Computed values

- the gas-phase ion-pair formation e⁻ + Y(OAc)3 → Y(OAc)2⁺ + OAc⁻ + e⁻: r²SCAN-D4//ωB97X-D3(BJ) (remark: not checked against measurements) thermodynamic threshold energy at 0 K 8.07 eV
- GaF$_3$(01$\bar{1}$2) at its fivefold site, reaction Ga* + 3 F* + 3 CF3COOH(g) → Ga vacancy + Ga(CF3COO)3(g) + 3 HF(g) at a top Ga atom (originally bonded to 5 F), 2.01 nm² supercell: RPBE//r²SCAN+rVV10 (remark: r2SCAN+rVV10 missed its lab check on which materials etch) ΔE$_{overall}$ per atom removed 2.34 eV